[PW91] WTi3Si4 (#6), +0.5% [100] uniaxial strain: DOS within ~0.2 eV of EF = 0.558 states/eV per atom
[LAK] TaVWN3 (#38): DOS within ~0.2 eV of EF = 0.422 states/eV per atom
[PBE] hexagonal close-packed Pt (remark: doubtful): DOS within ~0.2 eV of EF = 1.942 states/eV per atom
[rSCAN] ordered Hf0.4Ti0.6N (#12), +1.5% [001] uniaxial strain: DOS within ~0.2 eV of EF = 0.381 states/eV per atom